First-principles data

gaseous WCp(CO)(NO), name: carbonyl(cyclopentadienyl)(nitrosyl)tungsten by G0W0@ωB97X-D3(BJ)//ωB97X-D3(BJ) (remark: not checked against measurements; a ground state's spin is unsure) => E_B of occupied level 7 (numbered from the HOMO, degenerate levels grouped) 14.5 eV, E_B of occupied level 8 (numbered from the HOMO, degenerate levels grouped) 14.5 eV, E_B of occupied level 9 (numbered from the HOMO, degenerate levels grouped) 14.7 eV, E_B of occupied level 10 (numbered from the HOMO, degenerate levels grouped) 14.9 eV, E_B of occupied level 11 (numbered from the HOMO, degenerate levels grouped) 14.9 eV, E_B of occupied level 12 (numbered from the HOMO, degenerate levels grouped) 15.8 eV
corundum (Al2O3), pair made of Zn at the Al position and N at the O position (ZnAl–NO), charge 0, spin 1, about C1 symmetry, nucleus: Al with 5 O at 1.84 to 1.97 Å and 1 N at 1.90 Å, 1.9 Å from the atom with the most spin by HSE (remark: the isotropic part lacks core polarization) => ²⁷Al isotropic hyperfine coupling constant -21.4 MHz, b(²⁷Al) = (A_∥ − A_iso)/2 1.16 MHz
pristine Al(110) after an uptake of 6.7 Br atoms nm⁻², recoil ejection of AlBr from the surface, kick along the outward normal to the group AlBr as a whole with ligands that it shared with its neighbours, which has 7 Al-Al, 1 Al-Br and 1 Br-Al bonds to the surface and whose Al lies 2.24 Å below the highest atom, 0.90 nm² cell at 0 K by r²SCAN => average Al-Al bond length to the surface before the kick 2.85 Å, initial length of the Al–Br bond to the surface 2.65 Å, initial length of the Br–Al bond to the surface 2.41 Å, intragroup Al-Br bond length before the kick 2.65 Å, net Bader (AIM) charge on the group in the pre-recoil state -0.19 e, QTAIM charge of the kicked Al atom prior to the kick 0.60 e
m-ZrO2, pair made of Hf at the Zr position and Ge at the Zr position (HfZr–GeZr), charge -1, spin 1/2, about C1 symmetry, nucleus: Zr with 7 O at 2.04 to 2.28 Å, 3.65 Å from the atom with the most spin by PBEsol on HSE06 geometries (remark: this charge is never the stable one; the isotropic part lacks core polarization) => axial hyperfine parameter b of ⁹¹Zr (defined by A∥ = a + 2b) -1.56 MHz
bare Ta(110), C atom (in C5H12AlO; bonded to 3 H and C) of reacted AlMe2(OiPr) (split into C5H12AlO (on Ta) and H (on Ta)), coverage 0.81 per nm² by r²SCAN+rVV10 (remark: other products may be lower) => d(C–H) 1.09 Å, C-C bond distance 1.51 Å, vertical distance above the highest heavy atom of the adsorbate-free surface 3.9 Å
HfSiO4 (I41/amd), B on Si's site next to F on O's site, charge -1, spin 1/2, about Cs symmetry, nucleus: Hf with 7 O at 2.09 to 2.32 Å and 1 F at 2.18 Å, 3.39 Å from the atom with the most spin by HSE (remark: this charge is never the stable one; the isotropic part lacks core polarization) => smallest-magnitude principal value of the ¹⁷⁷Hf hyperfine tensor 27.4 MHz, ¹⁷⁷Hf A-tensor eigenvalue of intermediate magnitude 27.8 MHz, largest-magnitude principal value of the ¹⁷⁷Hf hyperfine tensor 31.6 MHz
a-In-Zn-O (cation ratio In:Zn = 1:5), Zn atom (bonded to 4 O; 2.44 Å from the defect) at interstitial H (charge +1; as a hydroxyl; nearest metals Zn at 2.3 Å, Zn at 2.4 Å, Zn at 2.8 Å, Zn at 2.8 Å and Zn at 2.8 Å) by r²SCAN (remark: not checked against measurements; a learned potential made the glass; without the cell's charged background, about 0.2 eV higher per unit of positive charge; with the core hole its sign may differ) => Zn 1s BE shift (initial state only) vs. mean Zn BE of the defect-free film -0.02 eV, defect-induced initial-state shift in the Zn 1s binding energy of the same atom -0.07 eV
a-In2O3, O atom (bonded to 4 In; 2.74 Å from the defect) at an O vacancy (charge 0; the missing O was bonded to 4 In; nearest metals In at 1.9 Å, In at 2.0 Å, In at 2.4 Å, In at 2.5 Å and In at 3.6 Å) by r²SCAN (remark: not checked against measurements; a learned potential made the glass; it may ionize in a larger cell; with the core hole its sign may differ) => O 1s BE shift (initial state only) vs. mean O BE of the defect-free film 0.11 eV, defect-induced initial-state shift in the O 1s binding energy of the same atom 0.25 eV
anatase TiO2, pair made of F at the O position and Al at the Ti position (FO–AlTi), charge +1, spin 1/2, about C1 symmetry, nucleus: F with 1 Al at 1.90 Å and 2 Ti at 2.12 to 2.29 Å, part of the defect, 2.6 Å from the atom with the most spin by PBEsol on HSE06 geometries (remark: a lower, rearranged state exists; in a test radical the isotropic part was over 25% off the all-electron value) => isotropic part of the fluorine-19 hyperfine coupling 11.8 MHz, ¹⁹F dipolar hyperfine coupling T (A∥ = A_iso + 2T) 26.0 MHz
Ti-doped antipolar orthorhombic Pbca HfO2 with 6.25% of the cation sites occupied by Ti, clamped to the polar phase's (111) plane at -2% biaxial strain, in its own lowest orientation, one quasi-random Hf30Ti2O64 cell by r²SCAN+rVV10 (remark: not checked against measurements) => energy difference from the polar Pca2_1 film, E − E_film(Pca2_1) -27.1 meV per formula unit
bare WC(0001), ending in W, ordered monolayer of the thiol C6H6S (R-SH → RS* + ½ H2, R = phenyl), 3.9 molecules per nm², 2 per cell by r²SCAN+rVV10 on rev-vdW-DF2 geometries (remark: not checked against measurements; a ring has leant over, and binds through its carbons) => energy of reaction per attached molecule starting from the unfunctionalised substrate and the gas (negative if downhill) -3.04 eV
Rh(hfac)(CO) adsorbed on Rh(100), hfac: hexafluoroacetylacetonate by optB88-vdW//rev-vdW-DF2 (remark: the same calculation in rev-vdW-DF2 missed its lab check) => formation energy E_f with respect to solid rhodium and gaseous CH4, H2O, HF and H2 8.69 eV
one Cs atom on free-standing monolayer 1H-MoTe2 with one Te vacancy in the upper face, at the transition state for passing through by r²SCAN+rVV10 => Δz from the sheet mid-plane (positive upward) -4.84 Å, Bader charge of Cs 0.85 e, Hirshfeld spin population of Cs, N↑ − N↓ 0.05 μ_B, total spin magnetic moment 1 μ_B, shortest cesium–tellurium distance 3.56 Å, sheet distortion energy (E_dist) 5.03 eV
H-passivated AlN(0001) (2×2) surface with N adatoms, reaction GeH4(g) + H* → GeH3* + H2(g) (exchange with a surface group; the molecule's H atom bonds to the surface group's H atom, and the rest of the molecule stays on the surface) at a surface N adatom, 1.00 nm² cell by HSE06-D3(BJ)//r²SCAN+rVV10 (remark: not checked against measurements; other bonds change too; the product isn't quite the equation's) => net reaction energy including product desorption, from separated reactants to separated products 2.32 eV, desorption energy of the gaseous product 0.12 eV
reaction RuCl2(CO)3(g) + Al(CH3)3(g) → RuAl(s) + 1/2 C2H6(g) + 2 CH3Cl(g) + 3 CO(g) by r²SCAN+rVV10//rev-vdW-DF2 (remark: this method missed its lab check, putting depositions too far uphill) => electronic energy change of the reaction, ΔE 1.14 eV, reaction free energy ΔG(T = 200 °C, p_i = 1 bar for each gas) -0.89 eV, reaction free energy ΔG(T = 300 °C, p_i = 1 bar for each gas) -1.29 eV, reaction free energy ΔG(T = 400 °C, p_i = 1 bar for each gas) -1.68 eV
zinc-blende CdTe (F-43m), pair made of Na at the Cd position and Ag at the Cd position (NaCd–AgCd), charge 0, Cs symmetry, local vibrational mode: the 2nd highest of 4 found about its light atoms, mostly of atoms other than the defect's Na by r²SCAN (remark: may lie within the host's longitudinal optical band) => fractional contribution to the mode kinetic energy from a Te neighbour 3.11 Å away from the Na of the defect 0.46, fraction of the mode's kinetic energy on a nearby Te atom 0.45, fractional contribution of the defect's sodium atom to the kinetic energy of the mode 0.03